Calculated properties

At the rev-vdW-DF2 level, GaI3 adsorbed on bare Cu(111) (coverage 1.14 per nm², intact) (remark: partly dissociated, with a bond stretched by over 18%; at best metastable, as a reacted form is lower in r2SCAN+rVV10) shows a shortest I-Cu bond length between adsorbate and surface of 2.75 Å.